{"compound": "a-InGaZnO₄", "system": "O atom (bonded to 3 In; 3.44 Å from the defect) at an O vacancy holding one H (charge +1; as H on metal; the missing O was bonded to 3 In and 1 Zn; nearest metals Zn at 1.8 Å, In at 2.1 Å, In at 2.4 Å, In at 2.5 Å and Ga at 3.6 Å)", "method": "DFT-r2SCAN", "remark": "not checked against measurements; a learned potential made the glass; without the cell's charged background, about 0.2 eV higher per unit of positive charge; with the core hole its sign may differ", "initial-state O 1s core-level binding energy shift relative to the O average in the defect-free film [eV]": -0.21, "defect-induced initial-state shift in the O 1s binding energy of the same atom [eV]": 0.21}